- KYF4 (R-3m): DFT (PBE) lowest optical phonon at the zone centre (negative if imaginary) 87.03 cm⁻¹, mean electronic relative permittivity 2.179, long-wavelength refractive index (mean over directions) 1.476, birefringence (extraordinary less ordinary index) 0.007
- cubic NaCsGeBr6 (F-43m): PBEsol+D3 lowest optical phonon at the zone centre (negative if imaginary) -35.26 cm⁻¹